{"compound": "pristine Si(001)(2×1)", "system": "band of the Ge-N stretch of NH2 bonded to Ge (mixed with the wag of NH2 bonded to Ge; one mode per cell) at the reacting site after the step NH3(g) → NH2* + H* (at neighbouring atoms of two dimers in one row (bare Ge and bare Ge)), computational cell 2.4 nm² in area", "method": "r2SCAN+rVV10", "remark": "the product may have lower forms", "d_avg of the bonds involved in the stretching mode [Å]": 1.865, "bond-projected interatomic force constant in Cartesian coordinates [eV/Å²]": 15.7, "relative contribution of the named vibration to the band [%]": 61}
{"compound": "OH-terminated amorphous InGaZnO4 (6.9 OH nm⁻²)", "system": "band of the Si-O stretch of O bonded to Ga and Si (one mode per cell) at the reacting site after the step O-H* + Si2Cl6 → O-Si(SiCl3)Cl2* + HCl (SiCl3 = trichlorosilyl), computational cell 1.2 nm² in area", "method": "rev-vdW-DF2", "remark": "one small patch, and a learned potential made the glass; the product may have lower forms", "d_avg of the bonds involved in the stretching mode [Å]": 1.605}
{"compound": "OH-terminated amorphous SiO2 (4.1 OH nm⁻²)", "system": "band of the symmetric C-H stretch of CH2 bonded to two C (mixed with the symmetric C-H stretch of CH3 bonded to C; one mode per cell) at the reacting site before the step O-H* + O-Si(nPr)Cl2* → (O)2Si(nPr)Cl* + HCl (earlier: Si(nPr)Cl3 binds at O-H and loses Cl as HCl), computational cell 1.5 nm² in area", "method": "DFT-PBEsol", "remark": "one small patch, and a learned potential made the glass", "d_avg of the bonds involved in the stretching mode [Å]": 1.107}
{"compound": "Mo(110) with no preadsorbed species", "system": "band of the C-O stretch of O bonded to C and two Mo (the lower in wavenumber of 2 such; one mode per cell) at the reacting site after the step W(CO)6 → W(CO)5* + CO*, computational cell 1.1 nm² in area", "method": "rev-vdW-DF2", "remark": "the product may have lower forms", "d_avg of the bonds involved in the stretching mode [Å]": 1.362}
{"compound": "(-111)-oriented monoclinic HfO2 with a bare surface", "system": "band of the antisymmetric C-H stretch of CH3 bonded to N (the 2nd highest in wavenumber of 3 such; 2 modes per cell) at the reacting site after the step SiMe2(NMe2)2 → SiMe2(NMe2)* + NMe2*, computational cell 1.3 nm² in area", "method": "r2SCAN+rVV10", "remark": "the product may have lower forms", "d_avg of the bonds involved in the stretching mode [Å]": 1.096, "bond-projected interatomic force constant in Cartesian coordinates [eV/Å²]": 28.6}
{"compound": "4H-SiC(0001), with one H on each top Si atom", "system": "band of the antisymmetric C-H stretch of CH3 bonded to N (the 3rd highest in wavenumber of 3 such; 6 modes per cell) at the reacting site after the step Si-H* + Hf(NMe2)4 → Si-Hf(NMe2)3* + HNMe2, 1.0 nm² cell", "method": "DFT-PBEsol", "remark": "the product may have lower forms", "d_avg of the bonds involved in the stretching mode [Å]": 1.112}
{"compound": "(NH2 + H)/AlN(10-10) at full coverage (one NH2 atop each surface Al, one H atop each surface N)", "system": "band of the antisymmetric Al-N stretch of NH bonded to three Al (2 modes per cell) at the reacting site after the step N-H* + N-Hf(NH2)3* → (N)2Hf(NH2)2* + NH3 (earlier: HfCl4 binds at N-H and loses Cl as HCl, then NH3 replaces the grafted group's Cl with NH2, releasing HCl (three times)), computational cell 0.9 nm² in area", "method": "DFT-PBEsol", "remark": "the product may have lower forms", "d_avg of the bonds involved in the stretching mode [Å]": 1.888}
{"compound": "bare Rh(111)", "system": "band of the Zn-C stretch of CH2 bonded to C and Zn (one mode per cell) at the reacting site after the step ZnEt2 → ZnEt* + Et*, 1.0 nm² cell", "method": "DFT-PBEsol", "remark": "the product may have lower forms", "d_avg of the bonds involved in the stretching mode [Å]": 1.956}